DFT (PBEsol) run on In5AlTe3Se3, 2D slab finished: mixing enthalpy ΔH_mix with respect to In2TeSe and Al2TeSe in the same 2D structure = -5.868 meV per atom